Calculated properties

With HSE06 ΔSCF on r2SCAN+rVV10 geometries, we obtain for a C atom (in a molecule with no bond to the surface; bonded to 3 C and Hf; one of 2 alike) of intact adsorbed Hf(MeCp)2Me(OMe) on (101) face of alpha-cristobalite SiO<sub>2</sub> with 2.4 O-bound trimethylsilyl groups and 2.4 OH groups per square nanometre (coverage 0.61 per nm²) (remark: its lab check passed, but had no case like this; one of several forms of this termination) a BE(C 1s) relative to E<sub>vac</sub> of the surface prior to adsorption (single-line experimental calibration) of 289.19 eV.